Simulation summary

Within EV93, Cd2MgSeTe2 (#156) is found to have a harmonic mean of the directional hole effective masses of 0.336 m_e. Within MACE-MPA-0 (machine-learned potential), InB3Sb2As2 (Amm2) (-1.5% biaxial strain in the (001) plane) (remark: without LO-TO splitting) is found to have a maximum zone-center phonon frequency (no LO-TO splitting) of 464 cm⁻¹.